PBEsol+SOC predicts that PdV(110) surface in P4/mmm, No. 123 (d<sub>slab</sub> = 7.5 Å) has a surface energy γ of 2.54 J m⁻².
PBEsol gives Sn<sub>2</sub>Ga<sub>3</sub>NiY<sub>3</sub>(10-10) surface in P-62m, No. 189 (d<sub>slab</sub> = 12.4 Å) a surface energy γ of 0.94 J m⁻².
vdW-DF-cx predicts that Ag<sub>6</sub>La<sub>2</sub>Ca(10-10) surface in P6/mmm, No. 191 (d<sub>slab</sub> = 7.1 Å) (remark: doubtful: it includes the strain energy of another functional's geometry) has a surface energy γ of 1.29 J m⁻².
PBEsol predicts that the (010) surface of CoPt5 in Cmmm (11.6 Å film) has a surface energy γ of 2.10 J m⁻².